Formula, Case, Method, Remark, Result
non-crystalline In-Ga oxide of metal composition In:Ga = 2:1, "In atom (bonded to 5 O and 1 H; to 6 O without the defect; 2.13 Å from the defect) at an O vacancy holding two H (charge 0; as two H on metals; the missing O was bonded to 4 In; nearest metals In at 2.1 Å, In at 2.2 Å, In at 2.6 Å, In at 2.6 Å and In at 3.5 Å)", r2SCAN, "such values missed their lab check, which had only other elements; a learned potential made the glass", QCC C_Q for In-115 -131 MHz; ηQ 0.74
amorphous In-Ga-Zn-O (In:Ga:Zn = 2:1:1), "In atom (bonded to 6 O at 2.05 to 2.63 Å), quenched structure 4, no defects", LAK on r2SCAN geometries, "such values missed their lab check, which had only other elements; a learned potential made the glass", QCC C_Q for In-115 -210 MHz
amorphous In-Ga-Zn-O (In:Ga:Zn = 10:1:1), "In atom (bonded to 5 O; 2.83 Å from the defect) at an O vacancy (charge +2; the missing O was bonded to 4 In; nearest metals In at 2.3 Å, In at 2.4 Å, In at 2.4 Å, In at 2.8 Å and In at 3.4 Å)", HSE06 on r2SCAN geometries, "such values missed their lab check, which had only other elements; a learned potential made the glass", QCC C_Q for In-115 -444 MHz
amorphous In-Ga-Zn-O (In:Ga:Zn = 4:1:1), "In atom (bonded to 5 O and 1 H; to 6 O without the defect; 2.01 Å from the defect) at interstitial H (charge -1; as H on metal; nearest metals In at 1.8 Å, In at 2.0 Å, In at 2.9 Å, In at 3.0 Å and Ga at 3.0 Å)", LAK on r2SCAN geometries, "such values missed their lab check, which had only other elements; a learned potential made the glass; usually not the lowest form at this charge; the sign means little, as η is near 1", QCC C_Q for In-115 -157 MHz
non-crystalline In-Zn oxide of metal composition In:Zn = 1:3, "In atom (bonded to 6 O; 2.72 Å from the defect) at interstitial H (charge -1; as a hydroxyl; nearest metals Zn at 2.3 Å, Zn at 2.5 Å, Zn at 2.6 Å, In at 2.7 Å and Zn at 3.0 Å)", LAK on r2SCAN geometries, "such values missed their lab check, which had only other elements; a learned potential made the glass; it may ionize in a larger cell; metals trap two of the electrons, and in HSE06 such forms are almost never as stable as charge +1", QCC C_Q for In-115 134 MHz
low-density non-crystalline InGaZnO₄ (mass density 5.24 g/cm³), "In atom (bonded to 5 O; 3.60 Å from the defect) at an O vacancy holding two H (charge +2; as one H on metal and a hydroxyl; the missing O was bonded to 2 Ga and 1 Zn; nearest metals Ga at 1.9 Å, Ga at 1.9 Å, Zn at 2.6 Å, In at 3.6 Å and Ga at 3.8 Å)", HSE06 on r2SCAN geometries, "such values missed their lab check, which had only other elements; a learned potential made the glass", QCC C_Q for In-115 206 MHz
non-crystalline In-Zn oxide of metal composition In:Zn = 2:1, "In atom (with a share of the trapped electrons; neighbours O at 2.13, 2.17, 2.29 and 2.42 Å; nearest metal Zn at 2.65 Å; 2.53 Å from the defect) at interstitial H (charge -1; as a hydroxyl; nearest metals In at 2.5 Å, Zn at 2.6 Å, In at 2.7 Å, In at 2.9 Å and In at 2.9 Å)", HSE06 on r2SCAN geometries, "such values missed their lab check, which had only other elements; a learned potential made the glass; it may ionize in a larger cell; metals trap two of the electrons, and in HSE06 such forms are almost never as stable as charge +1; includes a lasting rearrangement of the glass", QCC C_Q for In-115 322 MHz; ηQ 0.85
non-crystalline In-Ga oxide of metal composition In:Ga = 1:1, "In atom (bonded to 5 O and 1 H; to 6 O without the defect; 2.01 Å from the defect) at an O vacancy holding one H (charge +1; as H on metal; the missing O was bonded to 1 In and 2 Ga; nearest metals Ga at 1.7 Å, In at 2.2 Å, Ga at 2.8 Å, In at 3.4 Å and Ga at 3.6 Å)", HSE06 on r2SCAN geometries, "such values missed their lab check, which had only other elements; a learned potential made the glass; includes a lasting rearrangement of the glass", QCC C_Q for In-115 -209 MHz
amorphous In-Ga-Zn-O (In:Ga:Zn = 1:1:2), "In atom (bonded to 5 O; 3.79 Å from the defect) at interstitial H (charge +1; as a hydroxyl; nearest metals In at 2.5 Å, In at 2.6 Å, Zn at 2.7 Å, In at 2.8 Å and Zn at 2.8 Å)", r2SCAN, "such values missed their lab check, which had only other elements; a learned potential made the glass", QCC C_Q for In-115 99 MHz; ηQ 0.82
amorphous In-Ga-Zn-O (In:Ga:Zn = 3:1:1), "In atom (with a share of the trapped electrons; neighbours O at 2.10, 2.16, 2.16, 2.18 and 2.52 Å; nearest metal Ga at 3.19 Å; 2.14 Å from the defect) at an O vacancy (charge 0; the missing O was bonded to 3 In and 1 Ga; nearest metals In at 2.1 Å, In at 2.1 Å, Ga at 2.2 Å, In at 2.4 Å and In at 2.6 Å)", r2SCAN, "such values missed their lab check, which had only other elements; a learned potential made the glass; it may ionize in a larger cell", QCC C_Q for In-115 -173 MHz; ηQ 0.66
amorphous In-Ga-Zn-O (In:Ga:Zn = 2:1:2), "In atom (bonded to 5 O; 3.86 Å from the defect) at interstitial H (charge +1; as a hydroxyl; nearest metals Ga at 2.3 Å, Ga at 2.3 Å, Zn at 2.7 Å, In at 2.8 Å and Zn at 3.0 Å)", r2SCAN, "such values missed their lab check, which had only other elements; a learned potential made the glass; the sign means little, as η is near 1", QCC C_Q for In-115 -198 MHz; ηQ 0.93
amorphous In-Ga-Zn-O (In:Ga:Zn = 4:2:3), "In atom (bonded to 5 O; 3.79 Å from the defect) at interstitial H (charge +1; as a hydroxyl; nearest metals Zn at 2.4 Å, In at 2.5 Å, Zn at 2.5 Å, In at 2.6 Å and In at 2.6 Å)", LAK on r2SCAN geometries, "such values missed their lab check, which had only other elements; a learned potential made the glass; the sign means little, as η is near 1", QCC C_Q for In-115 -110 MHz
amorphous In-Ga-Zn-O (In:Ga:Zn = 5:1:3), "In atom (with a share of the trapped electrons; neighbours O at 2.12, 2.14 and 2.30 Å; nearest metal Ga at 2.71 Å; 2.6 Å from the defect) at an O vacancy holding one H (charge -1; as H on metal; the missing O was bonded to 1 Ga and 2 Zn; nearest metals Zn at 2.0 Å, Zn at 2.0 Å, Ga at 2.1 Å, In at 2.6 Å and Ga at 3.3 Å)", LAK on r2SCAN geometries, "such values missed their lab check, which had only other elements; a learned potential made the glass; metals trap two of the electrons, and in HSE06 such forms are almost never as stable as charge +1", QCC C_Q for In-115 369 MHz; ηQ 0.82
non-crystalline In-Ga oxide of metal composition In:Ga = 3:1, "In atom (bonded to 6 O; 3.41 Å from the defect) at an O vacancy holding one H (charge -1; as H on metal; the missing O was bonded to 2 In and 1 Ga; nearest metals In at 2.0 Å, In at 2.0 Å, In at 3.4 Å, In at 3.4 Å and In at 3.5 Å)", HSE06 on r2SCAN geometries, "such values missed their lab check, which had only other elements; a learned potential made the glass; metals trap two of the electrons, and in HSE06 such forms are almost never as stable as charge +1", QCC C_Q for In-115 332 MHz
amorphous In-Ga-Zn-O (In:Ga:Zn = 2:3:1), "In atom (with a share of the trapped electrons; neighbours O at 2.12, 2.14, 2.17 and 2.22 Å; nearest metal Ga at 2.75 Å; 3.86 Å from the defect) at interstitial H (charge -1; as a hydroxyl; nearest metals Ga at 2.5 Å, Ga at 2.7 Å, In at 2.8 Å, In at 3.0 Å and Ga at 3.2 Å)", HSE06 on r2SCAN geometries, "such values missed their lab check, which had only other elements; a learned potential made the glass; it may ionize in a larger cell; metals trap two of the electrons, and in HSE06 such forms are almost never as stable as charge +1; the sign means little, as η is near 1", QCC C_Q for In-115 230 MHz; ηQ 0.94
amorphous In-Ga-Zn-O (In:Ga:Zn = 2:2:1), "In atom (bonded to 5 O; 2.81 Å from the defect) at interstitial H (charge +1; as a hydroxyl; nearest metals In at 2.6 Å, In at 2.8 Å, In at 2.9 Å, In at 3.0 Å and Ga at 3.1 Å)", LAK on r2SCAN geometries, "such values missed their lab check, which had only other elements; a learned potential made the glass", QCC C_Q for In-115 156 MHz
amorphous In-Ga-Zn oxide (In:Ga:Zn = 5:1:6), "In atom (bonded to 5 O; 3.62 Å from the defect) at an O vacancy holding one H (charge -1; as H on metal; the missing O was bonded to 1 In, 1 Ga and 2 Zn; nearest metals Zn at 2.0 Å, In at 2.1 Å, Zn at 2.3 Å, Ga at 2.4 Å and Zn at 2.9 Å)", r2SCAN, "such values missed their lab check, which had only other elements; a learned potential made the glass; it may ionize in a larger cell; metals trap two of the electrons, and in HSE06 such forms are almost never as stable as charge +1", QCC C_Q for In-115 87 MHz; ηQ 0.43
amorphous In-Ga-Zn-O (In:Ga:Zn = 3:1:2), "In atom (bonded to 5 O; 3.37 Å from the defect) at interstitial H (charge -1; as H on metal; nearest metals Zn at 1.7 Å, Ga at 1.8 Å, In at 2.6 Å, Ga at 3.2 Å and Zn at 3.2 Å)", HSE06 on r2SCAN geometries, "such values missed their lab check, which had only other elements; a learned potential made the glass; usually not the lowest form at this charge", QCC C_Q for In-115 145 MHz
In₂O₃ (amorphous), "In atom (with a share of the trapped electrons; neighbours O at 2.11, 2.24, 2.24 and 2.27 Å; nearest metal In at 2.87 Å; 3.12 Å from the defect) at interstitial H (charge -1; as a hydroxyl; nearest metals In at 2.6 Å, In at 2.7 Å, In at 3.0 Å, In at 3.1 Å and In at 3.2 Å)", r2SCAN, "such values missed their lab check, which had only other elements; a learned potential made the glass; it may ionize in a larger cell; metals trap two of the electrons, and in HSE06 such forms are almost never as stable as charge +1; includes a lasting rearrangement of the glass", QCC C_Q for In-115 293 MHz; ηQ 0.63
amorphous In-Zn oxide (In:Zn = 5:1), "In atom (with a share of the trapped electrons; neighbours O at 2.09, 2.24, 2.30, 2.35 and 2.61 Å; nearest metal In at 2.83 Å; 2.66 Å from the defect) at interstitial H (charge -1; as a hydroxyl; nearest metals In at 2.4 Å, In at 2.7 Å, In at 2.7 Å, In at 2.7 Å and In at 2.8 Å)", r2SCAN, "such values missed their lab check, which had only other elements; a learned potential made the glass; it may ionize in a larger cell; metals trap two of the electrons, and in HSE06 such forms are almost never as stable as charge +1", QCC C_Q for In-115 -314 MHz; ηQ 0.62
amorphous In-Ga-Zn-O (In:Ga:Zn = 2:1:3), "In atom (bonded to 5 O; 3.14 Å from the defect) at an O vacancy (charge +2; the missing O was bonded to 1 In and 2 Zn; nearest metals Zn at 2.2 Å, Zn at 2.3 Å, In at 2.4 Å, Zn at 3.1 Å and In at 3.1 Å)", r2SCAN, "such values missed their lab check, which had only other elements; a learned potential made the glass", QCC C_Q for In-115 -274 MHz; ηQ 0.89
amorphous In-Ga-Zn-O (In:Ga:Zn = 1:2:1), "In atom (bonded to 6 O; 2.53 Å from the defect) at interstitial H (charge -1; as a hydroxyl; nearest metals Ga at 2.4 Å, In at 2.5 Å, Ga at 2.8 Å, Ga at 2.9 Å and In at 3.0 Å)", HSE06 on r2SCAN geometries, "such values missed their lab check, which had only other elements; a learned potential made the glass; it may ionize in a larger cell; metals trap two of the electrons, and in HSE06 such forms are almost never as stable as charge +1; includes a lasting rearrangement of the glass", QCC C_Q for In-115 -142 MHz